Calculated properties

Compound	Space group	Method	Result
Ca-Y-In compound Ca₂YIn₂	Pnma	DFT-r2SCAN	plasma frequency 1.97 eV; Fermi-surface rms average of v_F 2.86 ×10⁵ m/s; ρλ 39.0 ×10⁻¹⁶ Ω m²; minimum unscreened plasma frequency 1.50 eV; Drude plasma energy (maximum over directions) 2.26 eV; resistivity × MFP along the best axis 32.4 ×10⁻¹⁶ Ω m²
Y6MgNi2	Immm	DFT-r2SCAN	plasma frequency 1.58 eV; Fermi-surface rms average of v_F 1.49 ×10⁵ m/s; ρλ 32.0 ×10⁻¹⁶ Ω m²; minimum unscreened plasma frequency 1.53 eV; Drude plasma energy (maximum over directions) 1.66 eV; resistivity × MFP along the best axis 30.1 ×10⁻¹⁶ Ω m²
Tc-Ru compound Tc₃Ru	P6₃/mmc	DFT-r2SCAN	plasma frequency 7.34 eV; Fermi-surface rms average of v_F 5.86 ×10⁵ m/s; ρλ 5.68 ×10⁻¹⁶ Ω m²; minimum unscreened plasma frequency 6.56 eV; Drude plasma energy (maximum over directions) 8.70 eV; resistivity × MFP along the best axis 4.10 ×10⁻¹⁶ Ω m²
Hf-Zr-Mo-Cu compound HfZrMoCu	F4̄3m	DFT-r2SCAN	plasma frequency 4.68 eV; Fermi-surface rms average of v_F 4.73 ×10⁵ m/s; ρλ 10.8 ×10⁻¹⁶ Ω m²